Computed values

LAK on r2SCAN geometries run on a-InGaZnO₄, O atom (bonded to 1 In and 2 Ga at 1.87 to 2.15 Å), pristine structure from quench run 1 (remark: such values missed their lab check; a learned potential made the glass) finished: quadrupole coupling C_Q of ¹⁷O = 5.18 MHz